vdW-DF2 gives NiSnO3 (space group R-3) (-2.25% uniaxial strain along [11-20]) a magnetic moment of 0.40 μB/atom.
HSE06+D3(BJ) gives monoclinic V$_{2}$CdCl$_{6}$ (vanadium cadmium chloride) (space group C2/m, no. 12) (remark: not the ground state) a magnetic moment of 0.67 μB/atom.
optB86b-vdW gives cubic intermetallic CrIr$_{3}$ (space group Pm$\bar{3}$m, no. 221) (+3% uniaxial strain along [111], other dimensions held) a magnetic moment of 0.31 μB/atom.
HSEsol gives cubic intermetallic CrFe$_{4}$Cu (space group F$\bar{4}$3m, no. 216) a magnetic moment of 2.66 μB/atom.